When tetragonal PtAl₄Ga (#123) is calculated with PET-OMat-S (machine-learned potential), the formation energy is -0.5 eV per atom.
When monoclinic InCl₂Br (#8) is calculated with LDA (remark: doubtful: it includes the strain energy of another functional's geometry), the formation energy is -1.3 eV per atom.
When trigonal RbAu₃Te₂ (#164) is calculated with HSE06, the formation energy is -0.5 eV per atom.
We ran r²SCAN+D3(BJ) on orthorhombic CdMg₂Se₃ (#71) and found that its formation energy is -1.2 eV per atom.